Compound, System, Functional, E_vac − E_CBM [eV]
PtTeSe4, "neutral Se vacancy (next to 2 Pt and 1 Te) in a sheet, 36-atom cell", r2SCAN meta-GGA, 4.95